DFT results

crystal  symmetry  case  experimental value  functional  remark  result
NbRbS3  Amm2, #38  -  -  PET-OMAD-S (machine-learned potential)  -  K_0 43 GPa
CdCl6In2Mg  R3, #146  -  -  PET-OMAD-S (machine-learned potential)  -  formation enthalpy -1.19 eV atom⁻¹
CrN5Zr4  R-3m, #166  +2.4% uniaxial strain along [0001]  -  DFT (PBEsol)  -  volume 11.2 A^3/atom
Cl2Co  P-3m1, #164  -  Cl2Co (CdCl2 type, R-3m): formation enthalpy = -325.5 kJ/mol  RPA@r2SCAN  -  formation enthalpy -0.98 eV atom⁻¹
BaO6PbTi2  Pmm2, #25  on the lattice of BaPbSn2O6  -  TPSS  -  reciprocal of the direction-averaged inverse hole effective mass 1.117 m0
HfIr2Mn  Fm-3m, #225  -  -  AM05  -  volume 15.3 A^3/atom
Fe2Ga2Ir2TiZr  I-4, #82  -  -  r2SCAN meta-GGA  -  formation enthalpy -0.43 eV atom⁻¹
In2O6Sr3  I4/mmm, #139  +1.5% biaxial strain in the (001) plane, other dimensions held  -  HSE06 hybrid DFT  -  calculated electronic band gap 2.09 eV
Fe2MnNi5Pt2  P4/mmm, #123  -  -  BEEF-vdW  -  magnetic moment 1.26 μB per atom
Cu6IrNi  P4/mmm, #123  +2% biaxial strain in the (001) plane  -  SOGGA  -  electronic density of states near the Fermi level (within about 0.2 eV) 0.665 states/eV per atom; energy relative to the unstrained structure 1.392 meV per atom; ⟨σ_∥⟩ (tension positive) 0.984 GPa
Al12NbTi3  Im-3m, #229  -  -  WC  doubtful: it includes the strain energy of another functional's geometry  formation enthalpy -0.35 eV atom⁻¹
C2O6S2Sb2  C2/c, #15  at 6 GPa  -  HSE06+D3(BJ)  -  lowest optical-branch frequency at the BZ center (negative for an imaginary mode) -62.28 cm^-1
In5LaRe  P4/mmm, #123  -  -  SCAN+rVV10  -  volume 24.1 A^3/atom
AgSbTl2  Amm2, #38  -  -  PET-MAD-S 1.6 (machine-learned potential)  -  lowest optical-branch frequency at the BZ center (negative for an imaginary mode) 31.49 cm^-1
TaAlN  P4/nmm  -  -  HSE12  -  electronic density of states near the Fermi level (within about 0.2 eV) 0.248 states/eV per atom
ordered W0.75Mo0.25O3  Pmm2, #25  +0.5% biaxial strain in the (010) plane  -  DFT (PBEsol)  -  volume 14.0 A^3/atom
Al3As3Ga2P2  Cm, #8  -  -  r2SCAN meta-GGA  doubtful  CBM effective mass 0.33 m0
HfSeTaTe3  Pm, #6  -  -  rVV10  -  lowest optical-branch frequency at the BZ center (negative for an imaginary mode) 68.18 cm^-1
C8H32N4O16P4  I-4  at 1 GPa  -  r2SCAN meta-GGA  -  CBM effective mass 1.09 m0
AuInS2  P42/m  -  -  DFT (PBEsol)  doubtful: it relaxed to a cell whose proportions differ from the given one's by over 8%  formation enthalpy -0.33 eV atom⁻¹
B6GaN8Sc  Pmm2, #25  at 1 GPa  -  HSE06 hybrid DFT  -  calculated electronic band gap 0.95 eV
AuInNi2  P4/mmm, #123  +0.75% biaxial strain in the (100) plane  -  r2SCAN meta-GGA  -  volume 14.5 A^3/atom
Al3As2GaP2  Pm, #6  -4.5% uniaxial strain along [010]  -  GFN1-xTB (tight binding)  -  volume 21.3 A^3/atom
ordered Si1.5Ge0.5C3  Cm, #8  -2.4% uniaxial strain along [100]  -  DFT (PBEsol)  -  median optical transition energy 6.812 eV; energy relative to the unstrained structure 10.07 meV per atom; uniaxial normal stress (compression negative) -13.75 GPa
CrFe2Ru  I4/mmm, #139  -  -  BEEF-vdW  doubtful  magnetic moment 0.35 μB per atom
Mg4NiSTe4  I-4  -  -  AM05  -  electronic density of states near the Fermi level (within about 0.2 eV) 0.549 states/eV per atom; electron spin polarization in an energy window around E_F -86.47 %; largest on-site spin moment 1.081 Bohr magnetons
InLiPdZr  P-43m, #215  -  -  DFT (PBEsol)  -  electronic density of states near the Fermi level (within about 0.4 eV) 0.310 states/eV per atom
O4Rb3Tc  I-42m, #121  -1% uniaxial strain along [100]  -  WC  -  calculated minimum direct band gap 1.037 eV
BiBrClO4SbSr2  Pm, #6  at 2 GPa  -  TPSS  -  volume 21.5 A^3/atom
FeNiPd2  P4/mmm, #123  -  -  MACE-MPA-0 (machine-learned potential)  -  formation enthalpy -0.07 eV atom⁻¹
wolframite-type O4ScTa  -  +1.2% uniaxial strain along [010]  -  DFT (PBEsol)  doubtful  CBM effective mass 1.91 m0
Cd2S3Se2Zn3  R3m, #160  -  -  SevenNet-l3i5 (machine-learned potential)  -  lowest optical-branch frequency at the BZ center (negative for an imaginary mode) 26.92 cm^-1